crystal; space group; system; functional; remark; work function [eV]
TiMnFeCo; F4̄3m; (1 1 0) facet, t_film = 8.1 Å; PBEsol; doubtful; 4.62
CaFePN; P4/nmm; (1 0 0) facet, t_film = 5.4 Å; PBEsol; -; 3.65
HfPd3; R-3m; (0001) surface, 11.5 Å film; TM; -; 4.96
RuCoAl; Cmcm; (001) surface, 8.5 Å film; PBEsol; -; 4.84
Au₂Ag₃; -; slab cut parallel to the (0001) plane, film thickness ~12 Å, {111}-oriented with respect to the parent cubic axes, Cu in place of the outermost Ag; r2SCAN; doubtful; 4.51
Nb₂Rh₅Pt₅; C2/m; (1 0 0) facet, t_film = 15.6 Å; HSE06; -; 4.56
ZrMoSi; Pnma; (0 1 0) facet, t_film = 5.2 Å; r2SCAN+SOC; -; 3.95
SrZn₂; P6/mmm; (112̄0) facet, t_film = 11.1 Å; MVS; -; 3.03
Nb5Mo4Ru; P4/mmm; (110) surface, 9.0 Å film; r2SCAN; -; 4.49
Ba₈Mg; I4/mmm; (1 1 0) facet, t_film = 10.1 Å; r2SCAN; -; 2.46
LaPt2B2C; I4/mmm; (100) surface, 5.8 Å film; r2SCAN+SOC; -; 4.11
V2AlN; P63/mmc; (11-20) surface, 5.7 Å film; r2SCAN; -; 3.81